Calculations on LiSn$_{3}$Cl$_{7}$ (space group C222$_{1}$) with r²SCAN+rVV10 yield a nearest neighbours (Li–Cl) of 2.48 Å and a nearest neighbours (Sn–Cl) of 2.57 Å.
Calculations on ordered Rb$_{0.5}$Na$_{0.5}$MgAs (space group P4mm) with r²SCAN+rVV10 yield a nearest neighbours (Mg–As) of 2.67 Å, a nearest neighbours (Na–As) of 3.30 Å and a nearest neighbours (Rb–As) of 3.42 Å.
With r²SCAN+rVV10, we obtain for C$_{12}$H$_{10}$Cl$_{2}$N$_{2}$S$_{2}$ (space group Cc) a nearest neighbours (H–N) of 1.01 Å, a nearest neighbours (C–H) of 1.08 Å, a nearest neighbours (C–N) of 1.35 Å, a nearest neighbours (C–C) of 1.38 Å, a nearest neighbours (C–Cl) of 1.73 Å and a nearest neighbours (C–S) of 1.75 Å.
With r²SCAN, we obtain for K$_{5}$IrO$_{6}$ (space group C2/m) a nearest neighbours (Ir–O) of 1.90 Å and a nearest neighbours (K–O) of 2.59 Å.
Calculations on CdBeTe$_{2}$ (space group P-4m2) with r²SCAN+rVV10 yield a nearest neighbours (Be–Te) of 2.49 Å and a nearest neighbours (Cd–Te) of 2.79 Å.
With r²SCAN, we obtain for SrNi$_{12}$B$_{6}$ (space group R-3m) a nearest neighbours (Ni–B) of 2.02 Å and a nearest neighbours (Sr–Ni) of 3.12 Å.
With r²SCAN+rVV10, we obtain for C12H36I4O6S6Zn (space group R-3) a nearest neighbours (H–C) of 1.09 Å, a nearest neighbours (O–S) of 1.53 Å, a nearest neighbours (Zn–O) of 2.10 Å, a nearest neighbours (I–I) of 2.91 Å and a nearest neighbours (H–I) of 2.97 Å.
With r²SCAN, we obtain for RbLi6(BO3)2F (space group Pnma) a nearest neighbours (B–O) of 1.36 Å, a nearest neighbours (Li–F) of 1.79 Å, a nearest neighbours (Li–O) of 1.89 Å and a nearest neighbours (Rb–F) of 2.79 Å.
With r²SCAN, we obtain for Sc$_{3}$Zr$_{2}$Zn (space group P4/mmm) a nearest neighbours (Sc–Zn) of 2.90 Å, a nearest neighbours (Sc–Zr) of 3.20 Å and a nearest neighbours (Sc–Sc) of 3.23 Å.
With r²SCAN, we obtain for Sc$_{4}$Pt$_{5}$Zn (space group P4/mmm) a nearest neighbours (Pt–Zn) of 2.71 Å and a nearest neighbours (Sc–Pt) of 2.78 Å.
With r²SCAN, we obtain for Y$_{8}$Zn$_{2}$S (space group C2/m) a nearest neighbours (Y–S) of 2.73 Å and a nearest neighbours (Y–Zn) of 2.95 Å.
Calculations on LiSrMnCl$_{6}$ (space group C2) with r²SCAN+U+rVV10 yield a nearest neighbours (Mn–Cl) of 2.32 Å, a nearest neighbours (Li–Cl) of 2.40 Å and a nearest neighbours (Sr–Cl) of 2.83 Å.
Calculations on NbVAl (space group Imma) with r²SCAN yield a nearest neighbours (V–V) of 2.46 Å, a nearest neighbours (V–Al) of 2.57 Å and a nearest neighbours (Nb–Al) of 2.94 Å.
With r²SCAN+U, we obtain for Ni(SeO$_{3}$)$_{2}$ (space group P2$_{1}$/c) a nearest neighbours (Se–O) of 1.72 Å and a nearest neighbours (Ni–O) of 1.86 Å.
Calculations on Cr4MnRh15 (space group P4/mmm) with r²SCAN yield a nearest neighbours (Cr–Rh) of 2.66 Å and a nearest neighbours (Mn–Rh) of 2.68 Å.
With r²SCAN, we obtain for V$_{2}$CrSi (space group P4$_{2}$/mmc) a nearest neighbours (V–V) of 2.30 Å, a nearest neighbours (Cr–Cr) of 2.32 Å and a nearest neighbours (V–Si) of 2.58 Å.
Calculations on epsilon-Cu$_{3}$Sn (space group Pmmn) with r²SCAN yield a nearest neighbours (Cu–Cu) of 2.58 Å and a nearest neighbours (Cu–Sn) of 2.70 Å.
With r²SCAN, we obtain for Y$_{3}$Ag$_{2}$ (space group P4/mmm) a nearest neighbours (Y–Ag) of 3.12 Å and a nearest neighbours (Y–Y) of 3.62 Å.
With r²SCAN, we obtain for ZrAuZn$_{11}$ (space group C2/m) a nearest neighbours (Zn–Zn) of 2.50 Å, a nearest neighbours (Au–Zn) of 2.59 Å and a nearest neighbours (Zr–Zn) of 3.06 Å.
With r²SCAN+rVV10, we obtain for Fr$_{2}$Au$_{2}$P$_{2}$Se$_{6}$ (space group C2/m) a nearest neighbours (P–Se) of 2.14 Å, a nearest neighbours (Au–Se) of 2.41 Å and a nearest neighbours (Fr–Se) of 3.74 Å.
With r²SCAN, we obtain for Ca$_{2}$Ni$_{4}$Ge$_{3}$As (space group P4mm) a nearest neighbours (Ni–Ge) of 2.33 Å, a nearest neighbours (Ni–As) of 2.34 Å, a nearest neighbours (Ca–As) of 3.14 Å and a nearest neighbours (Ca–Ge) of 3.14 Å.
With r²SCAN, we obtain for CuGa6 (space group Cmcm) a nearest neighbours (Cu–Ga) of 2.53 Å.
Calculations on Mn$_{3}$Ge (space group I4mm) with r²SCAN yield a nearest neighbours (Mn–Mn) of 2.63 Å and a nearest neighbours (Mn–Ge) of 2.64 Å.
With r²SCAN, we obtain for VFeRu$_{2}$ (space group P4/mmm) a nearest neighbours (V–Ru) of 2.57 Å and a nearest neighbours (Fe–Ru) of 2.60 Å.
With r²SCAN, we obtain for MgCu$_{2}$Au (space group Pmmn) a nearest neighbours (Cu–Au) of 2.65 Å and a nearest neighbours (Mg–Cu) of 2.72 Å.
Calculations on NaPuH$_{2}$Br$_{8}$ (space group P-1) with r²SCAN+rVV10 yield a nearest neighbours (H–Br) of 1.44 Å, a nearest neighbours (Pu–Br) of 2.67 Å and a nearest neighbours (Na–Br) of 2.89 Å.
With r²SCAN+rVV10, we obtain for KLi$_{2}$LaI$_{6}$ (space group R3) a nearest neighbours (Li–I) of 2.95 Å, a nearest neighbours (La–I) of 3.18 Å and a nearest neighbours (K–I) of 3.37 Å.
Calculations on LaFeGe2 (space group P-1) with r²SCAN yield a nearest neighbours (Fe–Ge) of 2.40 Å and a nearest neighbours (La–Fe) of 3.18 Å.
With r²SCAN+rVV10, we obtain for C$_{26}$H$_{18}$F$_{8}$N$_{4}$O$_{8}$ (space group P-1) a nearest neighbours (H–N) of 1.04 Å, a nearest neighbours (H–O) of 1.05 Å, a nearest neighbours (C–H) of 1.07 Å, a nearest neighbours (C–O) of 1.22 Å, a nearest neighbours (C–F) of 1.33 Å and a nearest neighbours (C–N) of 1.33 Å.
With r²SCAN+rVV10, we obtain for Cs2MgS2 (space group Ibam) a nearest neighbours (Mg–S) of 2.47 Å and a nearest neighbours (Cs–S) of 3.50 Å.
Calculations on Pd$_{3}$Cd$_{2}$In$_{2}$ (space group R-3m) with r²SCAN yield a nearest neighbours (Pd–In) of 2.69 Å and a nearest neighbours (Pd–Cd) of 2.78 Å.
Calculations on TlMgCrF$_{6}$ (space group Ima2) with r²SCAN+U yield a nearest neighbours (Cr–F) of 1.89 Å, a nearest neighbours (Mg–F) of 1.96 Å and a nearest neighbours (Tl–F) of 2.74 Å.